Simulation summary

Task: estimate the r²SCAN-D4//ωB97X-D3(BJ) result for the gas-phase dissociative ionization e⁻ + GaEtCl → GaCl + C2H5⁺ + 2 e⁻ (remark: not checked against measurements).
Answer: thermochemical threshold energy at 0 K 8.98 eV

Task: estimate the PBE0-D3(BJ)//ωB97X-D3(BJ) result for the gas-phase dissociative electron attachment e⁻ + 1-C6H12 → CH3CH2CH2CHCHCH2⁻ + H (parent molecule: 1-hexene) (remark: not checked against measurements).
Answer: thermochemical threshold energy at 0 K 2.94 eV